Simulation summary

Within GGA-PBEsol, the (010) face of Ga2Zn2Cu7 in Imm2, no. 44 (10.8 Å thin film) is found to have a density of states within about 0.2 eV of the Fermi level of 0.300 states/eV per atom.
The (101) face of PtIr5 in P4/mmm, no. 123 (10.6 Å thin film) was studied in HSE, where its density of states within about 0.2 eV of the Fermi level equals 0.781 states/eV per atom.
Within HSE12, the (110) surface of Ir2Sn3 in C2/c (10.3 Å film) is found to have a density of states within about 0.2 eV of the Fermi level of 0.332 states/eV per atom.
Within GGA-PBEsol, a thin film exposing the (110) face of Ni4Pd (film thickness ~9 Å, {100}-oriented with respect to the parent cubic axes, Au in place of the outermost Pd) is found to have a density of states within about 0.2 eV of the Fermi level of 1.621 states/eV per atom, a spin polarisation near the Fermi level of -80.61 % and a largest spin moment on one atom of 0.765 μB.
The (10-10) face of CrHfP in P-62m, no. 189 (17.0 Å thin film) was studied in r²SCAN, where its density of states within about 0.2 eV of the Fermi level equals 0.443 states/eV per atom, its spin polarisation near the Fermi level equals -40.42 % and its largest spin moment on one atom equals 2.851 μB.
Within HSE, a thin film exposing the (100) face of PdTi (around 11 angstroms thick, outermost palladium swapped out for platinum) is found to have a density of states within about 0.2 eV of the Fermi level of 0.659 states/eV per atom.
A sheet of HfNb2Te6 in C2/m (1 layer) was studied in r²SCAN+rVV10, where its density of states within about 0.2 eV of the Fermi level equals 0.666 states/eV per atom.
Within HSE, the (010) face of ZrSc5Sb6 in C2/m, no. 12 (12.3 Å thin film) is found to have a density of states within about 0.2 eV of the Fermi level of 0.282 states/eV per atom.
A (0001) film of Al (about 14 Å thick) was studied in HSE (remark: doubtful), where its density of states within about 0.2 eV of the Fermi level equals 0.463 states/eV per atom.
Within GGA-PBEsol, the (010) face of PtCo3Fe in P21/m, no. 11 (3.6 Å thin film) is found to have a density of states within about 0.2 eV of the Fermi level of 1.260 states/eV per atom, a spin polarisation near the Fermi level of -69.66 % and a largest spin moment on one atom of 2.920 μB.
The (110) face of Mo4WTa5 in P4/mmm, no. 123 (9.0 Å thin film) was studied in r²SCAN (remark: doubtful), where its density of states within about 0.2 eV of the Fermi level equals 0.703 states/eV per atom.
Within HSE, AlCo2Ir in P4/mmm, no. 123 is found to have a density of states within about 0.2 eV of the Fermi level of 0.507 states/eV per atom and a mean Fermi velocity of 5.279 10⁵ m/s.